Computed values

Formula & Space group & Case & Method & Result \\
\hline
intermetallic Sc$_2$RuAg$_3$ & P4/mmm & (100) slab, Sc$_2$Ag termination above RuAg$_2$ and, on the other side, RuAg$_2$ termination above Sc$_2$Ag & r2SCAN & average surface formation energy 1.66 J/m²; mean tensile surface stress averaged over in-plane directions 1.6 N/m \\
C15 TaV$_2$ & - & (111) slab, Ta termination above V and, on the other side, 3 V termination above Ta & r2SCAN & average surface formation energy 2.92 J/m²; mean tensile surface stress averaged over in-plane directions 2.0 N/m \\
intermetallic CoNi$_5$ & C2/m & (20-1) slab, CoNi$_2$ termination above 3 Ni and, on the other side, 3 Ni termination above CoNi$_2$ & r2SCAN & average surface formation energy 2.18 J/m²; mean tensile surface stress averaged over in-plane directions 2.2 N/m \\
La3Pd5Si & Imma & (011) surface, ending in 2 Pd over LaPd2 and, on the other side, ending in LaPd2 over LaSi & r2SCAN & average surface formation energy 1.24 J/m²; mean tensile surface stress averaged over in-plane directions 0.6 N/m \\
intermetallic Li$_2$MgIr & P-43m & (111) slab, 3 Li termination above LiMg$_3$ and, on the other side, Li termination above Li$_3$Mg & r2SCAN & average surface formation energy 1.05 J/m²; mean tensile surface stress averaged over in-plane directions 1.2 N/m \\
Si$_2$BP & I-42d & (101) slab, Si termination above P and, on the other side, P termination above Si & r2SCAN & average surface formation energy 1.78 J/m²; mean tensile surface stress averaged over in-plane directions 2.7 N/m \\
zinc nickel oxide (Zn$_2$NiO$_4$) & Imma & (011) slab, Ni termination above Zn and, on the other side, Zn termination above 3 O & r2SCAN & average surface formation energy 1.77 J/m²; mean tensile surface stress averaged over in-plane directions -1.6 N/m \\
niobium nickel telluride (NbNiTe$_5$) & Cmcm & (041) slab, half a layer of Te termination above half a layer of Te, Te, Nb, NiTe (out of NiTe$_2$) and Nb and, on the other side, Te (out of NiTe$_2$) termination above Te, half a layer of Te, Ni, half a layer of Te and Te & r2SCAN+rVV10 & average surface formation energy 0.33 J/m²; mean tensile surface stress averaged over in-plane directions 0.1 N/m \\
Ba8Pt5 & Amm2 & (011) surface, ending in Ba over Ba and Pt and, on the other side, ending in BaPt over Pt & r2SCAN & average surface formation energy 0.38 J/m²; mean tensile surface stress averaged over in-plane directions 0.4 N/m \\
aluminum tantalum nitride (AlTa$_7$N$_8$) & Fm-3m & (311) slab, 2 N (out of 3 N) termination above AlTa (out of AlTa$_3$) and 3 N and, on the other side, 2 Ta (out of AlTa$_3$) termination above N (out of 3 N) and N & r2SCAN & average surface formation energy 1.67 J/m²; mean tensile surface stress averaged over in-plane directions 3.3 N/m \\
uranium iridium silicide (UIrSi$_3$) & I4mm & (001) slab, U termination above Si and, on the other side, Ir termination above 2 Si & r2SCAN & average surface formation energy 1.88 J/m²; mean tensile surface stress averaged over in-plane directions 0.7 N/m \\
lanthanum rhodium silicide (LaRhSi$_3$) & I4mm & (101) slab, La termination above Si and, on the other side, Si termination above Si and Rh & r2SCAN & average surface formation energy 1.44 J/m²; mean tensile surface stress averaged over in-plane directions 1.5 N/m \\
intermetallic Fe$_2$MoAl & Fm-3m & (111) slab, half a layer of Fe termination above Al and, on the other side, half a layer of Fe termination above Mo & r2SCAN & average surface formation energy 2.70 J/m²; mean tensile surface stress averaged over in-plane directions 1.8 N/m \\
Sr$_2$LaSbO$_6$ & P2$_1$/c & (001) slab, O termination above O and LaSb and, on the other side, O termination above 2 Sr, O, 2 O, LaSb, 2 O, O, 2 Sr, O and O & r2SCAN & average surface formation energy 1.05 J/m²; E − E$_{VBM}$ of occupied surface states 0.29 eV; empty surface state depth below E$_C$ 1.09 eV; mean tensile surface stress averaged over in-plane directions 0.8 N/m \\
lead aluminum oxide (PbAl$_2$O$_4$) & Ama2 & (100) slab, AlO termination above O and, on the other side, PbO termination above AlO & r2SCAN & average surface formation energy 1.04 J/m²; E − E$_{VBM}$ of occupied surface states 0.76 eV; mean tensile surface stress averaged over in-plane directions -0.1 N/m \\
intermetallic Ni$_7$Ir & Fm-3m & (110) slab, 2 Ni (out of Ni$_3$Ir) termination above 4 Ni and, on the other side, NiIr (out of Ni$_3$Ir) termination above 4 Ni & r2SCAN & average surface formation energy 2.50 J/m²; mean tensile surface stress averaged over in-plane directions 2.2 N/m \\